Simulation summary

1. Al1 Re1 W1 (space group P4/nmm): r2SCAN formation energy -0.26 eV/atom
2. B1 Pd6 Y2 (space group P4/mmm): r2SCAN formation energy -0.80 eV/atom